Computed values

r2SCAN with HSE06 band edges gives Mg replacing Cu in BCuSSe [Cc, no. 9] (defect formation energy minimized over growth conditions) a formation energy with the Fermi level at midgap of 1.82 eV.

hybrid DFT (HSE06) predicts that Sc replacing Hf adjacent to Sr replacing Hf in ordered Hf0.5Zr0.5O2 [Pc, no. 7] (atomically ordered alloy) has a net magnetic moment of the defect with charge 0 of 1 Bohr magnetons, a net magnetic moment of the defect with charge -1 of 0 Bohr magnetons and a net magnetic moment of the defect with charge -3 of 0 Bohr magnetons.

r2SCAN+rVV10 with HSE06 band edges gives a Sn-on-Ba antisite in As22Ba13Si6Sn8 [I-42m, no. 121] (Wyckoff position 16j (0.13, 0.37, 0.58), chemical potential limit giving the lowest defect formation energy) (remark: further charges may be stable) a formation energy E_f of the defect with charge 0 for a Fermi level at the top of the valence band of 0.62 eV.

hybrid DFT (HSE06) gives the (001) facet of lead(II) selenide (PbSe) [Cmcm, no. 63] (PbSe termination above PbSe, from the bulk band edges) an IP of 5.02 eV.

r2SCAN with HSE06 band edges gives Na on Li's site in Li2O [Fm-3m] an unpaired electron count at charge +1 of 1 and an unpaired electron count at charge 0 of 0.00.

DFT (r2SCAN) gives the (101) facet of As2F2OSr2Ti2 [I4/mmm, no. 139] (F termination above Sr, from the bulk band edges) a CBM depth below vacuum of 2.07 eV.

r2SCAN with HSE06 band edges gives interstitial O in CaFe2O4-type strontium indium oxide (defect formation energy minimized over growth conditions) a formation energy E_f of the defect with charge +2 for a Fermi level at the top of the valence band of 1.18 eV, a formation energy E_f of the defect with charge +1 for a Fermi level at the top of the valence band of 1.81 eV, a formation energy E_f of the defect with charge 0 for a Fermi level at the top of the valence band of 2.71 eV, a formation energy E_f of the defect with charge -1 for a Fermi level at the top of the valence band of 5.65 eV and a formation energy E_f of the defect with charge -2 for a Fermi level at the top of the valence band of 8.63 eV.

DD-RSH-CAM predicts that Al replacing Zn in Cu2S3SiTeZn [Cm, no. 8] has a (0/+1) donor level above the valence band of 1.77 eV, a (0/+1) donor level below the conduction band of 0.39 eV, a (−1/0) acceptor level above the valence band of 1.88 eV and a (−1/0) acceptor level below the conduction band of 0.28 eV.

DFT (r2SCAN) predicts that interstitial F adjacent to interstitial F in wurtzite gallium(III) nitride [P63mc, no. 186] (remark: the host may rearrange around F_i–F_i(+2); a lower state of F_i–F_i(+2) may be missing; F_i can rearrange into a lower defect) has a binding energy of the complex for (F_i–F_i)⁺² from F_i⁺¹ + F_i⁺¹ (energy released on pairing) of 3.30 eV.

r2SCAN with HSE06 band edges predicts that Eu replacing Sb in diantimony trioxide (Sb2O3) [Pccn, no. 56] (remark: further charges may be stable) has a (−1/0) acceptor level above the valence band of 1.52 eV and a (−1/0) acceptor level below the conduction band of 1.68 eV.

Experimentally, Ni2Si (Pnma) has a work function of 4.79 eV (polycrystal). DFT (r2SCAN) predicts that the (210) facet of orthorhombic dinickel silicide (NiSi termination above Ni) has a work function φ of 5.03 eV.

DD-RSH-CAM gives N replacing O in LaOSbZn [P4/nmm, no. 129] a (−1/0) acceptor level above the valence band of 0.01 eV and a (−1/0) acceptor level below the conduction band of 0.78 eV.